Calculated properties

ordered KI0.5Br0.5 in P4/mmm; revPBE; computed band gap: 4.39 eV
ordered AlP0.5As0.5 in R3m; PBEsol; computed band gap: 1.25 eV
hexagonal close-packed Al; rev-vdW-DF2; computed band gap: 0.00 eV [expt.: Al (Fm-3m): band gap = 0 eV (a metal, no gap)]
Rb2KCrF6 in Fm-3m; HSE06; computed band gap: 5.87 eV
CuFe2S4 in Fd-3m, under an applied pressure of 1.5 GPa; PBEsol; computed band gap: 0.00 eV
LiIrAl2 in Fm-3m; PBE; computed band gap: 0.00 eV
ordered Ta0.5Nb0.5O2 in Pmmm, [010] axis strained uniaxially by +2.4%; PBEsol; computed band gap: 0.00 eV
Si4Ge3C in P-43m, [111] axis strained uniaxially by -0.5%; MS2; computed band gap: 0.00 eV